First-principles data

[r2SCAN+rVV10] clean TiN(100), TiBr4 adsorbed on a full inhibitor layer of butanethiol (bound by BuSH → C4H9S* + ½ H2; 5.6 per nm²), 1.78 nm² cell (remark: the reference layer relaxed to a lower form): nearest-neighbour distance from the molecule's Ti to inhibitor H = 3.15 Å, vertical distance of the precursor's Ti above the undisturbed layer's highest heavy atom = 3.7 Å, net Bader charge of the adsorbed molecule = -0.18 e